First-principles data

compound & space group & theory & result & experimental value \\
\hline
Cs2Ni2RhS4 & Fmmm & r2SCAN+rVV10 & plasma energy 0.32 eV; Fermi-surface rms average of v$_{F}$ 0.72 ×10⁵ m/s; bulk resistivity × electron mean free path 375 ×10⁻¹⁶ Ω m²; minimum plasma energy ħω_p 0.11 eV; ħω_p (max) 0.48 eV; ρ$_{0λ}$ along the best axis 182 ×10⁻¹⁶ Ω m² & - \\
In$_{4}$LaCa$_{3}$ & P4/mmm & r2SCAN meta-GGA & bare intraband plasma frequency ħω_p 4.57 eV; minimum unscreened plasma energy over polarizations 3.99 eV; energy of the lowest plasmon mode 10.74 eV; Q$_{LSP}$ (−ε′/ε″) at 633 nm 0.51; percentage of solar radiation absorbed by an opaque slab 36 %; luminous transmittance T$_{lum}$ for a 10 nm thin film 28 % & - \\
Sn$_{3}$PdLa & Cmmm & r2SCAN meta-GGA & magnitude of C$_{Q}$(Pd) 54.8 MHz; max. NQR freq. (Pd) 16.3 MHz & - \\
BeN$_{4}$H$_{12}$Cl$_{2}$ & Pna2$_{1}$ & r2SCAN+rVV10 & formation enthalpy -0.73 eV atom⁻¹ & BeN4H12Cl2 (phase not stated): formation enthalpy -1089.5 kJ/mol (298.15 K) \\
C4H12Cl9NW3 & P-3m1 & r2SCAN+rVV10 & average atomic basin volume of nitrogen from Bader analysis 7.3 Å3; average atomic basin volume of hydrogen from Bader analysis 6.0 Å3; average atomic basin volume of tungsten from Bader analysis 13.5 Å3; average atomic basin volume of carbon from Bader analysis 9.5 Å3; average atomic basin volume of chlorine from Bader analysis 27.6 Å3 & - \\
TaHfTe$_{4}$ & P2/m & r2SCAN+rVV10 & real part ε$_{1}$ of the complex permittivity for 633 nm light 2.2; imaginary permittivity ε″ at 633 nm 4.7 & - \\
Co$_{2}$GeTa$_{4}$Se$_{12}$ & C2/m & r2SCAN+rVV10 & plasma energy 1.09 eV; Fermi-surface rms average of v$_{F}$ 2.69 ×10⁵ m/s; bulk resistivity × electron mean free path 134 ×10⁻¹⁶ Ω m²; minimum plasma energy ħω_p 0.26 eV; ħω_p (max) 1.81 eV; ρ$_{0λ}$ along the best axis 52.9 ×10⁻¹⁶ Ω m² & - \\
Y$_{4}$N$_{2}$Te$_{2}$S & C2/m & r2SCAN meta-GGA & calculated E$_{gap}$ 0.68 eV & - \\